DFT results

At the rev-vdW-DF2 level, 1T-PtS2 shows a density of 7.86 g/cm³ and an energy relative to competing phases of -103 meV atom⁻¹. Experimentally, it has a density of 7.85 g/cm³ (hexagonal, 298 K).

At the r2SCAN+rVV10 level, CdMg2As2 (space group P-3m1) shows a density of 4.75 g/cm³, an energy relative to competing phases of 59 meV atom⁻¹ and a cohesive energy Ec of 2.73 eV per atom.